Computed values

transfer of the cyclic CCHCHCHCH ligand from adsorbed Mo(cyclo[CCHCHCHCH])(CO)2(NO) to the Mo(321) surface, giving Mo(CO)2(NO)* and cyclo[CCHCHCHCH]*; r²SCAN+rVV10//rev-vdW-DF2 (remark: this method puts whole depositions too far uphill); reaction energy with each species adsorbed separately -0.59 eV
reaction Ru(dmpd)2* → Ru(CH3C(CH2)CHC(CH2)CH2)(dmpd)* + H* on Ru(10-15), dmpd: 2,4-dimethylpentadienyl; r²SCAN+rVV10//rev-vdW-DF2 (remark: this method puts whole depositions too far uphill); reaction energy with each species adsorbed separately -1.71 eV